Computed values

MgBeZn₂Te₄ (space group R3m) / PBEsol / static dielectric constant: 10.1
InAl₂N₃ (space group I4̄m2), under biaxial strain of -0.5% in the (001) plane / PBEsol / static dielectric constant: 10.1
CsGeH3 (space group R3m) / PBEsol / static dielectric constant: 10.5
GaAl4P2As3 (space group I-4m2) / PBEsol / static dielectric constant: 11.6
scheelite-type CaMoO₄ (space group I4₁/a), under biaxial strain of +3% in the (110) plane / r2SCAN / static dielectric constant: 11.9; vs measured: unstrained CaMoO4 (scheelite, I41/a): static permittivity 9.5 (ceramic, microwave, 2% Mo excess, sintered at 1000 C)
BaGaBi (space group P3m1) / PBEsol (remark: doubtful) / static dielectric constant: 37.9
ZrGeO₄ (space group Cmmm) / r2SCAN / static dielectric constant: 23.3
ordered Cs₀.₅Rb₀.₅AuH₃ (space group I4̄m2) / r²SCAN+D3(BJ) / static dielectric constant: 7.9